First-principles data

According to PBEsol, Ni₃PtO₆ [#146] (ε_biax = +3% in the (0001) plane, all other strains zero) (remark: without LO-TO splitting) has a highest-frequency Γ mode without LO–TO splitting of 547 cm^-1.
According to PBEsol+D3, MgCdZnO3 [P3m1] (at 15 GPa) has a volume of 11.9 Å³/atom.
At the HSE06 level, NiRh₂LiC [#123] shows a bulk modulus B0 of 199 GPa.
At the PBEsol level, Ag2InBO4 [I-4] shows a theoretical electronic band gap of 0.00 eV.